First-principles data

Rb4Ag33 in P-3, trigonal by r²SCAN+rVV10 -> mean surface energy of the equilibrium shape 0.29 J/m², share of the equilibrium shape on its main form of face 77 %, flatness of the equilibrium shape 5.86, elongation of the equilibrium shape 1, sphericity of the equilibrium shape 0.57, formation energy of a 5 nm particle 0.122 eV per atom
Sr6Zn3Ga2Ge2Se16 in I2_13, cubic by r²SCAN+rVV10 -> mean surface energy of the equilibrium shape 0.62 J/m², flatness of the equilibrium shape 1, elongation of the equilibrium shape 1, sphericity of the equilibrium shape 0.96, formation energy of a 5 nm particle -1.218 eV per atom
RbGaSe3 in P2_1/c, monoclinic by r²SCAN+rVV10 -> mean surface energy of the equilibrium shape 0.24 J/m², share of the equilibrium shape on its main form of face 44 %, flatness of the equilibrium shape 1.11, elongation of the equilibrium shape 2.47, sphericity of the equilibrium shape 0.82, formation energy of a 5 nm particle -0.822 eV per atom
Hf4Ta2TlB8Bi in Imm2, orthorhombic by r2SCAN -> mean surface energy of the equilibrium shape 0.67 J/m², share of the equilibrium shape on its main form of face 80 %, flatness of the equilibrium shape 7.1, elongation of the equilibrium shape 1.11, sphericity of the equilibrium shape 0.51, formation energy of a 5 nm particle -0.631 eV per atom
Sr2BeSiF2 in P6_3/mmc, hexagonal by r²SCAN+rVV10 -> mean surface energy of the equilibrium shape 0.79 J/m², share of the equilibrium shape on its main form of face 43 %, flatness of the equilibrium shape 1.73, elongation of the equilibrium shape 1, sphericity of the equilibrium shape 0.87, formation energy of a 5 nm particle -2.144 eV per atom
LaNi4 in R-3m, rhombohedral by PBEsol -> mean surface energy of the equilibrium shape 1.10 J/m², share of the equilibrium shape on its main form of face 56 %, flatness of the equilibrium shape 2.54, elongation of the equilibrium shape 1, formation energy of a 5 nm particle -0.104 eV per atom
SrCaLa2Sb2Te2 in I4/mmm, tetragonal, face: (0 0 1) by r2SCAN -> mean surface energy of the equilibrium shape 0.44 J/m², share of the equilibrium shape on its main form of face 66 %, flatness of the equilibrium shape 1.04, elongation of the equilibrium shape 1, sphericity of the equilibrium shape 0.81, formation energy of a 5 nm particle -1.574 eV per atom
BaNdON in P4/nmm, face: (0 0 1) by r2SCAN -> mean surface energy of the equilibrium shape 0.58 J/m², share of the equilibrium shape on its main form of face 39 %, flatness of the equilibrium shape 1, elongation of the equilibrium shape 1.1, sphericity of the equilibrium shape 0.89, formation energy of a 5 nm particle -1.950 eV per atom
KGe3P3 in C2/m by r²SCAN+rVV10 -> mean surface energy of the equilibrium shape 0.34 J/m², share of the equilibrium shape on its main form of face 38 %, flatness of the equilibrium shape 1.66, elongation of the equilibrium shape 2.23, sphericity of the equilibrium shape 0.77, formation energy of a 5 nm particle -0.125 eV per atom
La2ThScNi3Cu in Pmm2, orthorhombic by r2SCAN -> mean surface energy of the equilibrium shape 0.87 J/m², share of the equilibrium shape on its main form of face 43 %, flatness of the equilibrium shape 1.76, elongation of the equilibrium shape 1.06, sphericity of the equilibrium shape 0.86, formation energy of a 5 nm particle -0.137 eV per atom
Mn4Fe8Ru2Si4Bi5 in Cmmm, orthorhombic by r2SCAN -> mean surface energy of the equilibrium shape 0.70 J/m², share of the equilibrium shape on its main form of face 40 %, flatness of the equilibrium shape 1.29, elongation of the equilibrium shape 1.52, sphericity of the equilibrium shape 0.86, formation energy of a 5 nm particle 0.143 eV per atom
RbW30Mo12Bi4 in P4/mmm, tetragonal by r2SCAN -> mean surface energy of the equilibrium shape 0.65 J/m², share of the equilibrium shape on its main form of face 83 %, flatness of the equilibrium shape 9.47, elongation of the equilibrium shape 1, sphericity of the equilibrium shape 0.45
ThRu3 in R-3m, rhombohedral by r2SCAN -> mean surface energy of the equilibrium shape 1.98 J/m², share of the equilibrium shape on its main form of face 18 %, flatness of the equilibrium shape 1.05, elongation of the equilibrium shape 1, sphericity of the equilibrium shape 0.97, formation energy of a 5 nm particle 0.089 eV per atom
Fe2CoGe in Cmcm, orthorhombic by r2SCAN -> mean surface energy of the equilibrium shape 1.46 J/m², flatness of the equilibrium shape 1.04, elongation of the equilibrium shape 1.18, sphericity of the equilibrium shape 0.90, formation energy of a 5 nm particle 0.103 eV per atom
Cs2ThO3 (cesium thorate) in C2/m, monoclinic by r²SCAN+rVV10 -> mean surface energy of the equilibrium shape 0.53 J/m², share of the equilibrium shape on its main form of face 38 %, flatness of the equilibrium shape 1.11, elongation of the equilibrium shape 1.01, sphericity of the equilibrium shape 0.90, formation energy of a 5 nm particle -2.666 eV per atom
natisite-type lithium vanadyl silicate by r2SCAN -> mean surface energy of the equilibrium shape 0.98 J/m², share of the equilibrium shape on its main form of face 74 %, flatness of the equilibrium shape 2.01, elongation of the equilibrium shape 1, sphericity of the equilibrium shape 0.83, formation energy of a 5 nm particle -2.638 eV per atom
Hf6Ga3Ge6SiTe2 in I-4m2, tetragonal by r²SCAN+rVV10 -> mean surface energy of the equilibrium shape 0.70 J/m², share of the equilibrium shape on its main form of face 70 %, flatness of the equilibrium shape 4.71, elongation of the equilibrium shape 1, sphericity of the equilibrium shape 0.64, formation energy of a 5 nm particle -0.448 eV per atom
HfTaCuGe3Se in P4/nmm, tetragonal by r2SCAN -> mean surface energy of the equilibrium shape 0.53 J/m², share of the equilibrium shape on its main form of face 73 %, flatness of the equilibrium shape 5.5, elongation of the equilibrium shape 1, sphericity of the equilibrium shape 0.60, formation energy of a 5 nm particle -0.425 eV per atom
Cd4Ti8N7 in P-3m1, trigonal by r2SCAN -> mean surface energy of the equilibrium shape 0.84 J/m², share of the equilibrium shape on its main form of face 66 %, flatness of the equilibrium shape 3.65, elongation of the equilibrium shape 1, sphericity of the equilibrium shape 0.67, formation energy of a 5 nm particle -1.349 eV per atom
Na3CuF6 in Ia-3, cubic by r²SCAN+U (remark: with most of the surface rearranged) -> mean surface energy of the equilibrium shape 0.54 J/m², flatness of the equilibrium shape 1, elongation of the equilibrium shape 1, sphericity of the equilibrium shape 0.95, formation energy of a 5 nm particle -2.423 eV per atom
NaB4N4H in P21/c by r2SCAN -> mean surface energy of the equilibrium shape 0.34 J/m², share of the equilibrium shape on its main form of face 36 %, flatness of the equilibrium shape 2.09, elongation of the equilibrium shape 7.37, sphericity of the equilibrium shape 0.51, formation energy of a 5 nm particle -1.019 eV per atom
Li12SiH16 in I-43m, cubic, face: (1 0 0) by r2SCAN -> mean surface energy of the equilibrium shape 0.18 J/m², share of the equilibrium shape on its main form of face 100 %, flatness of the equilibrium shape 1, elongation of the equilibrium shape 1, formation energy of a 5 nm particle -0.289 eV per atom
Rb2Hf6Ti9C12O6 in P-31m, trigonal, face: (1 1 -4) by r2SCAN -> mean surface energy of the equilibrium shape 0.58 J/m², share of the equilibrium shape on its main form of face 69 %, flatness of the equilibrium shape 5.15, elongation of the equilibrium shape 1, sphericity of the equilibrium shape 0.57, formation energy of a 5 nm particle -1.540 eV per atom
HoSc7Se2 in Pma2 by r2SCAN -> mean surface energy of the equilibrium shape 0.63 J/m², share of the equilibrium shape on its main form of face 59 %, elongation of the equilibrium shape 1.08
BiAsO3 in P2_1/c, monoclinic by r2SCAN -> mean surface energy of the equilibrium shape 0.26 J/m², share of the equilibrium shape on its main form of face 47 %, flatness of the equilibrium shape 1.64, elongation of the equilibrium shape 2.05, sphericity of the equilibrium shape 0.77, formation energy of a 5 nm particle -1.267 eV per atom
Zr3WRe5 in R-3, rhombohedral by r2SCAN -> mean surface energy of the equilibrium shape 2.97 J/m², share of the equilibrium shape on its main form of face 29 %, flatness of the equilibrium shape 1.01, elongation of the equilibrium shape 1, sphericity of the equilibrium shape 0.97, formation energy of a 5 nm particle 0.035 eV per atom
Ta2Pt3Se4S4 in Pbam, orthorhombic by r²SCAN+rVV10 -> mean surface energy of the equilibrium shape 0.47 J/m², share of the equilibrium shape on its main form of face 65 %, flatness of the equilibrium shape 1.13, elongation of the equilibrium shape 3.68, sphericity of the equilibrium shape 0.74, formation energy of a 5 nm particle -0.661 eV per atom
Ba2CaMoO6 in Fm-3m, cubic by r2SCAN (remark: with most of the surface rearranged) -> mean surface energy of the equilibrium shape 0.99 J/m², flatness of the equilibrium shape 1, elongation of the equilibrium shape 1, sphericity of the equilibrium shape 0.96, formation energy of a 5 nm particle -2.834 eV per atom
Ti12(PO4)N12 in I-43m, face: (1 0 0) by r2SCAN -> mean surface energy of the equilibrium shape 1.05 J/m², flatness of the equilibrium shape 1, elongation of the equilibrium shape 1, formation energy of a 5 nm particle -1.896 eV per atom
Li3ThSnAs3 in R-3m, rhombohedral by r²SCAN+rVV10 -> mean surface energy of the equilibrium shape 0.55 J/m², share of the equilibrium shape on its main form of face 42 %, flatness of the equilibrium shape 1.69, elongation of the equilibrium shape 1, sphericity of the equilibrium shape 0.82, formation energy of a 5 nm particle -0.794 eV per atom
B-type dysprosia by r2SCAN -> mean surface energy of the equilibrium shape 1.13 J/m², share of the equilibrium shape on its main form of face 26 %, flatness of the equilibrium shape 1.25, elongation of the equilibrium shape 1.03, sphericity of the equilibrium shape 0.88, formation energy of a 5 nm particle -3.753 eV per atom
CsSc2S3 in P-3m1 by PBEsol -> mean surface energy of the equilibrium shape 0.38 J/m², share of the equilibrium shape on its main form of face 80 %, flatness of the equilibrium shape 1.25, elongation of the equilibrium shape 1, sphericity of the equilibrium shape 0.84, formation energy of a 5 nm particle -1.771 eV per atom